Calculated properties

According to DFT (PBEsol), ScZnGa5 [P4/mmm] (in the YZnGa5 lattice) has a room-temperature resistivity of 27 uOhm cm.
At the DFT (PBEsol) level, Na2TiCrS4 [P2/m] (in the Na2TiCrSe4 lattice) shows a magnetic moment per atom of 0.5 μB per atom.